Calculated properties

BiI3-type iron(III) chloride, sheet, thickness 1 layer
functional: rVV10
remark: not the ground state
cleaving energy: 0.25 J/m²

ZrOS (P3m1), sheet, 1 layer
functional: rev-vdW-DF2
calculated minimum direct band gap: 2.058 eV

ordered Ta0.75Nb0.25S2 (Pmm2), chlorine substitutional on sulfur (site 1 of 4), 1 out of 16
functional: PET-OMAD-S (machine-learned potential)
remark: doubtful: it includes the strain energy of another functional's geometry
energy of substitution: -0.70 eV

Li-Sn compound Li2Sn5 (P4/mbm), (100) surface, film 10.2 angstroms in thickness
functional: r²SCAN
work function φ: 3.86 eV

YSc4GaN6 (yttrium scandium gallium nitride) (P2/m)
functional: TPSS
calculated max. energy gap near EF: 0.295 eV
calculated highest occupied to lowest unoccupied eigenvalue gap: 0.295 eV

ordered Ba0.5Sr0.5PtAs (P-3m1)
functional: PBEsol
remark: doubtful
density of states within about 0.4 eV of the Fermi energy: 0.519 states/eV per atom

CsGaS2-mC16
functional: HSE06@PBE
calculated max. energy gap near EF: 4.116 eV
calculated highest occupied to lowest unoccupied eigenvalue gap: 4.116 eV

zincblende cadmium(II) sulfide (F-43m)
functional: HSE06@PBE
calculated band-gap energy: 2.02 eV
observed: band gap 2.48 eV (cubic)

NiSe2 (Pa-3)
functional: PBE
density of states within about 0.4 eV of the Fermi energy: 0.599 states/eV per atom

zincblende Si0.5Ge0.5 (F-43m)
functional: PBE
bulk elastic modulus: 75 GPa

ordered W0.5Mo0.5S2 (Pm), sheet, 2 monolayers
functional: LDA
remark: doubtful
EA: 4.44 eV

(11-20) TaSiC2 surface (R3m), film 9.6 angstroms in thickness
functional: PBE
remark: doubtful: it includes the strain energy of another functional's geometry
E_surf: 1.96 J/m²

Hf3S4Se2 (C2/m), sheet, thickness 1 layer
functional: HSE06@PBE
calculated minimum direct band gap: 1.796 eV

(001) α-PbO2-type germanium oxide surface (Pbcn), film 4.8 angstroms in thickness
functional: RPBE
VBM depth below vacuum: 8.15 eV

(0001) β-germanium(IV) nitride surface, film 4.6 angstroms in thickness
functional: TPSS
remark: doubtful: it includes the strain energy of another functional's geometry
E_surf: 2.03 J/m²

HfVSe4 (hafnium vanadium selenide) (P2/m)
functional: PBE
remark: doubtful: it includes the strain energy of another functional's geometry
formation enthalpy: -0.94 eV atom⁻¹

SnSeO4 (Pnma), iron substitutional on tin, 1 out of 4
functional: BLYP
total spin moment per cell: 4 μB
largest local spin magnetic moment μ_spin: 3.468 μB

PbGeSe2 (P2_1/m)
functional: rVV10
average volume per atom: 27.9 A^3/atom

fluorite-type PtGa2 (Fm-3m), (110) surface, 4.2 Å film
functional: PBE
work function φ: 4.47 eV

Mg-Ru compound Mg3Ru2 (P4_132), (001) surface, film 7.0 angstroms in thickness
functional: MACE-MPA-0 (machine-learned potential)
E_surf: 1.41 J/m²

(11-20) omega-phase titanium surface, film 9.1 angstroms in thickness
functional: PBE
density of states within about 0.2 eV of the Fermi energy: 1.597 states/eV per atom

In2AlAs2Sb (Imm2), (100) surface, 6.5 Å film
functional: PBE
avg. NN distance rNN: 2.617 Å
film thickness t from the outermost nuclear positions: 5.121 Å
shortest interatomic distance: 2.475 Å

(11-20) ordered In0.5Al0.5P0.5As0.5 surface (R3m), film 12.4 angstroms in thickness
functional: r²SCAN
VBM depth below vacuum: 5.36 eV

GePbN2O (Cm)
functional: HSE06
calculated band-gap energy: 1.67 eV